Computed values

SiH$_3$ adsorption on Si(100)-2×1 with a single Cl on each atom of every dimer, coverage 0.85 per nm², reacted: SiH3Cl (with Cl from the surface, unbound) / RPBE-D3//r²SCAN+rVV10 (remark: not checked against measurements; other products may be lower) / E$_{ads}$ for reactive adsorption from the gas phase (negative if exothermic) -0.74 eV